DFT results

Within DFT-PBEsol, rhombohedral Ti2VMo2(0001) surface in R-3m, #166 is found to have an E_surf of 2.5 J m-2.